| Compound | Space group | Functional | Largest sphere-integrated Co moment magnitude [Bohr magnetons] |
|---|---|---|---|
| C12H18Co3N4O18 | P-1, No. 2 | hybrid DFT (HSE06) | 2.64 |